DFT results

RuAl(110) with 1.0 fluorine atoms per square nanometre on the terrace, etch step *RuF2 + *F → RuF3(g) (the Ru is an adatom, and takes F from the terrace), 1.00 nm² supercell | transition-state theory on RPBE//r2SCAN+rVV10 (remark: not checked against measurements; a higher saddle may lie on the way; its electronic state is in doubt; r2SCAN+rVV10's magnetism here may be an artefact; the products lie above the transition state) | log10 of the barrier-crossing rate constant in s⁻¹ at 25 °C: -1.8 | log10 of the barrier-crossing rate constant in s⁻¹ at 250 °C: 4.4 | log10 of the barrier-crossing rate constant in s⁻¹ at 600 °C: 7.7
bare GaAs(110), reaction MeOH → OMe* + H* (dissociative adsorption), 1.35 nm² cell | transition-state theory on HSE06-D3(BJ)//r2SCAN+rVV10 (remark: r2SCAN+rVV10 missed its lab check on barriers) | log10[k(400 °C)/s⁻¹], starting from the adsorbed state: 1.8